Q: What does r²SCAN+D3(BJ) give for BiSb3Se3Te3 (Cm) (remark: doubtful: the gap is so narrow that the bands may be inverted)?
A: The me* is 0.15 m_e.

Task: estimate the r²SCAN+D3(BJ) result for a sheet of monoclinic W2MoS6 (Cm, monoclinic) (2 layers).
Answer: me* 0.36 m_e

Task: estimate the PBEsol result for ScAlIn2O6 (R3).
Answer: me* 0.30 m_e

Q: What does PBEsol give for monoclinic MgGeO3 (C2/m, monoclinic)?
A: The me* is 0.34 m_e.